First-principles data

Al₇BN₈ (Cm), point defect Y_B, ordered phase of the alloy | r2SCAN meta-GGA | r_min(Y–N), charge state q = +1 2.18 Å | off-centre displacement of the Y atom at charge +1 0.14 Å | r_min(Y–N), charge state q = 0 2.18 Å | off-centre displacement of the Y atom at charge 0 0.19 Å
h-boron nitride, point defect Y_B | DD-RSH-CAM | r_min(Y–N), charge state q = -1 2.10 Å | off-centre displacement of the Y atom at charge -1 1.10 Å
β-Si3N4 (P63/m), Y on Si's site | HSE06 hybrid DFT (remark: this charge state isn't settled) | r_min(Y–N), charge state q = +1 2.19 Å | off-centre displacement of the Y atom at charge +1 2.11 Å | r_min(Y–N), charge state q = 0 2.17 Å | off-centre displacement of the Y atom at charge 0 2.10 Å | r_min(Y–N), charge state q = -1 2.09 Å | off-centre displacement of the Y atom at charge -1 0.19 Å